According to MACE-MPA-0 (machine-learned potential), LiAg7O4 [R-3m] has a K0 of 59 GPa.
At the DFT-PBEsol level, rock-salt CdTe [Fm-3m] shows a K0 of 56 GPa. In the lab, it shows a bulk modulus of 68.7 GPa (6-coordinate, high-pressure phase).
At the MACE-MPA-0 (machine-learned potential) level, Pd3Hg [Pm-3m] shows a K0 of 122 GPa.
According to DFT-PBE, Mg₂PI [#156] has a K0 of 44 GPa.